Computed values

## TaSiC2 in R3m, (11-20) surface, 8.0 Å thick film
PBE results
density of electronic states g(E) within roughly 0.2 eV on either side of the Fermi level: 0.223 states/eV per atom

## FeTi2S4 in C2/m, (001) surface, 10.0 Å film
r²SCAN+rVV10 results
remark: doubtful
density of electronic states g(E) within roughly 0.2 eV on either side of the Fermi level: 0.446 states/eV per atom

## TiRuO4 in P-421m, (100) surface, 7.0 Å film
r²SCAN+SOC results
density of electronic states g(E) within roughly 0.2 eV on either side of the Fermi level: 0.700 states/eV per atom

## quicksilver, slab model of the (001) surface, ~8 Å thick, outermost Hg replaced by In
WC results
remark: doubtful
density of electronic states g(E) within roughly 0.2 eV on either side of the Fermi level: 0.550 states/eV per atom